Computed values

| Compound | System | Functional | Remark | Result |
|---|---|---|---|---|
| amorphous InGaZnO4 with a low mass density of 5.53 g cm⁻³ | O atom (bonded to 2 In and 1 Ga; 3.03 Å from the defect) at an O vacancy holding two H (charge +2; as one H on metal and a hydroxyl; the missing O was bonded to 2 In, 1 Ga and 1 Zn; nearest metals Ga at 1.7 Å, Zn at 2.0 Å, In at 2.6 Å, In at 2.9 Å and Ga at 3.1 Å) | LAK on r2SCAN geometries | such values missed their lab check; a learned potential made the glass | nuclear quadrupole coupling constant C_Q of ¹⁷O 3.01 MHz |
| amorphous indium gallium zinc oxide with an atomic ratio of In:Ga:Zn = 1:3:6 | O atom (bonded to 1 In, 1 Ga and 1 Zn; 1.61 Å from the defect) at interstitial H (charge +1; as a hydroxyl; nearest metals Ga at 2.4 Å, In at 2.6 Å, In at 2.6 Å, Zn at 2.7 Å and Zn at 2.9 Å) | r2SCAN | such values missed their lab check; a learned potential made the glass | nuclear quadrupole coupling constant C_Q of ¹⁷O -4.82 MHz; ηQ 0.65 |